Calculated properties

ordered CdSe$_{0.5}$S$_{0.5}$ (space group Pmc2$_1$)
functional: DFT (r2SCAN)
electron effective mass: 0.14 m_e

Pb$_2$HgBr$_6$ (space group P$\bar{1}$)
functional: DFT (r2SCAN)
electron effective mass: 1.09 m_e

TlCrS$_2$ (space group R3m)
functional: r2SCAN+rVV10
electron effective mass: 0.49 m_e

Hg$_2$SeBr$_2$ (space group I$\bar{4}$m2)
functional: r2SCAN+D4
electron effective mass: 0.16 m_e

monoclinic Cu$_2$GeS$_3$
functional: DFT (r2SCAN)
electron effective mass: 0.18 m_e

HgMnBr4 (space group R-3m)
functional: r2SCAN+U+rVV10
electron effective mass: 0.50 m_e

K2PtCl6-type Rb$_2$HfCl$_6$
functional: r2SCAN+rVV10
electron effective mass: 2.02 m_e

KMn$_2$AuP$_2$ (space group I4mm)
functional: r2SCAN+rVV10
electron effective mass: 0.34 m_e

NaZn$_3$BO$_5$ (space group P1)
functional: DFT (r2SCAN)
electron effective mass: 0.35 m_e

monoclinic RuP$_4$
functional: DFT (r2SCAN)
electron effective mass: 0.76 m_e

cubic double perovskite Sr2CdWO6 (space group Fm-3m)
functional: DFT (r2SCAN)
electron effective mass: 2.29 m_e

CdI2-type MnI$_2$
functional: r2SCAN+rVV10
electron effective mass: 2.48 m_e